Computed values

compound  symmetry  system  theory  remark  surface energy [J m⁻²]
AgIn<sub>3</sub>(211) surface  Pm-3m  -  DFT (PBEsol)  -  0.45
Ca<sub>3</sub>YO<sub>4</sub>(0001) surface  R-3m  -  DFT (r2SCAN)  -  0.94
SnGeSeS(021) surface  Pmn2<sub>1</sub>  -  r2SCAN+rVV10  -  0.36
Sr<sub>2</sub>Br<sub>3</sub>F<sub>13</sub>(-111) surface  P-1  -  DFT (r2SCAN)  -  0.15
Cu<sub>5</sub>S<sub>2</sub>Cl<sub>3</sub>(101) surface  C2  -  DFT (r2SCAN)  -  0.22
PdVB5P6O26  P2  (17-1) surface  DFT (r2SCAN)  perhaps lowered by a distortion  1.27
ZnInSbTe(010) surface  Pca2<sub>1</sub>  -  DFT (r2SCAN)  -  0.23
TlGeTe<sub>2</sub>(201) surface  Pbam  -  r2SCAN+rVV10  perhaps lowered by a distortion  0.29